{"formula": "α-cristobalite SiO2(101) with 4.9 single silanols per nm²", "case": "band of the rock of CH3 bonded to N (the highest in wavenumber of 3 such; 3 modes per cell) at the reacting site after the step Zr-O-H* + Hf(NMe2)4 → Zr-O-Hf(NMe2)3* + HNMe2 (earlier: ZrCl4 binds at O-H and loses Cl as HCl, then H2O replaces the grafted group's Cl with OH, releasing HCl (three times)), 1.6 nm² cell", "xc": "r2SCAN+rVV10", "remark": "the product may have lower forms", "relative contribution of the named vibration to the band [%]": 68}